Calculated properties

With B2GP-PLYP-D3(BJ)//ωB97X-D3(BJ), we obtain for gas-phase SF homolysis to S and F (remark: not checked against measurements) a bond strength (BDE, 0 K) of 3.53 eV.

With B2GP-PLYP-D3(BJ)//ωB97X-D3(BJ), we obtain for the gas-phase dissociation ZnMe(NEt2) → Zn(NEt2) + CH3 (remark: not checked against measurements) a bond strength (BDE, 0 K) of 3.21 eV.

Calculations on the gas-phase dissociation Hdmpd → dmpd + H (parent molecule: 2,4-dimethyl-1,3-pentadiene, dmpd: 2,4-dimethylpentadienyl radical) with B2GP-PLYP-D3(BJ)//ωB97X-D3(BJ) (remark: not checked against measurements; spin-contaminated) yield a bond strength (BDE, 0 K) of 3.56 eV.

Calculations on the gas-phase dissociation YCl3(OMe2) → YCl3 + Me2O with PBE0-D3(BJ)//ωB97X-D3(BJ) (remark: not checked against measurements) yield a bond strength (BDE, 0 K) of 1.37 eV.

Calculations on the gas-phase dissociation TiF(NMe2) → TiF + NMe2 with ωB97M-V//ωB97X-D3(BJ) (remark: not checked against measurements; unsure, as CCSD(T) disagrees) yield a bond strength (BDE, 0 K) of 3.44 eV.

With ωB97M-V//ωB97X-D3(BJ), we obtain for bond scission in a free Mn(CO)5 molecule to form Mn(CO)4 and CO (remark: not checked against measurements; the double hybrid and the other functionals disagree; a ground state's spin is unsure) a bond strength (BDE, 0 K) of 1.72 eV.

With ωB97M-V//ωB97X-D3(BJ), we obtain for the gas-phase dissociation CH2=CMeCOOMe → CH3OC(O)CCH2 + CH3 (parent molecule: methyl methacrylate) (remark: not checked against measurements) a bond strength (BDE, 0 K) of 4.36 eV.

Calculations on the gas-phase dissociation Co(allyl)(CO)2 → Co(CO)2 + allyl with B2GP-PLYP-D3(BJ)//ωB97X-D3(BJ) (remark: not checked against measurements; spin-contaminated) yield a bond strength (BDE, 0 K) of 2.90 eV.

Calculations on the gas-phase dissociation Co(MeCp)(CO) → Co(MeCp) + CO with PBE0-D3(BJ)//ωB97X-D3(BJ) (remark: not checked against measurements) yield a bond strength (BDE, 0 K) of 2.18 eV.

Calculations on the gas-phase dissociation GaF3(NHMe2) → GaF3 + HNMe2 with r2SCAN-D4//ωB97X-D3(BJ) (remark: not checked against measurements) yield a bond strength (BDE, 0 K) of 1.87 eV.

With PBE0-D3(BJ)//ωB97X-D3(BJ), we obtain for the gas-phase dissociation In(OiPr) → In + OiPr (remark: not checked against measurements) a bond strength (BDE, 0 K) of 3.33 eV.

Calculations on the gas-phase dissociation InMe(iBu) → InMe + iBu with ωB97M-V//ωB97X-D3(BJ) (remark: not checked against measurements) yield a bond strength (BDE, 0 K) of 0.98 eV.

With B2GP-PLYP-D3(BJ)//ωB97X-D3(BJ), we obtain for the gas-phase dissociation MoO2(Me-amd) → MoO(Me-amd) + O (Me-amd: N,N'-dimethylacetamidinato) (remark: not checked against measurements) a bond strength (BDE, 0 K) of 7.10 eV.

Calculations on bond scission in a free Mo(CO)4(PF3) molecule to form Mo(CO)4 and PF3 with ωB97M-V//ωB97X-D3(BJ) (remark: not checked against measurements) yield a bond strength (BDE, 0 K) of 1.48 eV.

With B2GP-PLYP-D3(BJ)//ωB97X-D3(BJ), we obtain for bond scission in a free Fe(CO)4(NH3) molecule to form Fe(CO)3(NH3) and CO (remark: not checked against measurements; the double hybrid and the other functionals disagree; spin-contaminated) a bond strength (BDE, 0 K) of 3.09 eV.

With B2GP-PLYP-D3(BJ)//ωB97X-D3(BJ), we obtain for the gas-phase dissociation SnMe3(OCH2CF3) → SnMe2(OCH2CF3) + CH3 (remark: not checked against measurements) a bond strength (BDE, 0 K) of 2.90 eV.

Calculations on the gas-phase dissociation phenol → Ph + OH with PBE0-D3(BJ)//ωB97X-D3(BJ) (remark: not checked against measurements) yield a bond strength (BDE, 0 K) of 4.68 eV.

Calculations on the gas-phase dissociation SnCl2(OMe2) → SnCl(OMe2) + Cl with r2SCAN-D4//ωB97X-D3(BJ) (remark: not checked against measurements) yield a bond strength (BDE, 0 K) of 4.14 eV.

Calculations on the gas-phase dissociation CFClBrI → CClBrI + F with CCSD(T)//ωB97X-D3(BJ) (remark: not checked against measurements) yield a bond strength (BDE, 0 K) of 4.36 eV.

With r2SCAN-D4//ωB97X-D3(BJ), we obtain for the gas-phase dissociation ZrCl(NMe2) → Zr(NMe2) + Cl (remark: not checked against measurements; a ground state's spin is unsure) a bond strength (BDE, 0 K) of 5.50 eV.

With r2SCAN-D4//ωB97X-D3(BJ), we obtain for the gas-phase dissociation BF3(py) → BF2(py) + F (py: pyridine) (remark: not checked against measurements) a bond strength (BDE, 0 K) of 5.64 eV.

Calculations on the gas-phase dissociation SnF3(NH2) → SnF2(NH2) + F with B2GP-PLYP-D3(BJ)//ωB97X-D3(BJ) (remark: not checked against measurements) yield a bond strength (BDE, 0 K) of 4.60 eV.

Calculations on the gas-phase dissociation MgHEt → MgEt + H with B2GP-PLYP-D3(BJ)//ωB97X-D3(BJ) (remark: not checked against measurements) yield a bond strength (BDE, 0 K) of 2.81 eV.

With r2SCAN-D4//ωB97X-D3(BJ), we obtain for the gas-phase dissociation MoMeCl3 → MoCl3 + CH3 (remark: not checked against measurements) a bond strength (BDE, 0 K) of 2.30 eV.